First-principles data

## freestanding Hf$_{0.5}$Zr$_{0.5}$O$_{2}$ membrane with (010) faces and 6 cation layers, derived from the monoclinic P21/c polymorph, alternating Hf/Zr layers, 1 substitution(s) of 2 Cl for one O per 27 Å² cell on each side
one-shot HSE06 on r2SCAN+rVV10 orbitals and geometries results
remark: not checked against measurements
surface energy (mean of both faces, relative to the crystal and free HCl and H2O at 0 K): 1.08 J/m2
E − E$_{ref}$ (ref.: bulk monoclinic P21/c with isolated HCl and H$_{2}$O at 0 K): 297.5 meV per cation
energy of the exchange reaction between the bare film and HCl, evolving H$_{2}$O, per O replaced by 2 Cl (negative if exothermic): -0.463 eV
ionization energy shift with respect to the bare film (referenced to the bulk band edge, average of both faces): 0.20 eV

## free-standing (111) slab of polar orthorhombic (Pca21) ZrO$_{2}$ with 5 cation layers, polar c axis, 46 Å² surface cell with 3 H$_{2}$O adsorbed per face and 1 H⁺ moved from the P+ face to the P− face
one-shot HSE06 on r2SCAN+rVV10 orbitals and geometries results
remark: not checked against measurements
surface energy (mean of both faces, relative to the crystal and free H2O at 0 K): 0.07 J/m2
ΔE vs. bulk m-phase (P21/c) and free H$_{2}$O at 0 K: 83.4 meV per cation
polymorph energy of the bulk from which the slab was cut, measured from the monoclinic (P21/c) bulk: 62.4 meV per cation
H$_{2}$O adsorption energy per cell relative to the bare film (negative = favorable): -6.694 eV